Calculated properties

InP (F-43m) with Si on 3.12% of the In sites (6.1×10²⁰ cm⁻³), periodic array of neutral dopants, at the undoped r2SCAN+rVV10 lattice, site symmetry -43m by DFT-r2SCAN (remark: not checked against measurements) -> average Si nearest-neighbor distance 2.310 angstrom, off-site displacement of the silicon atom 0.00 angstrom, avg. NN bond length of the replaced host atom (undoped) 2.549 angstrom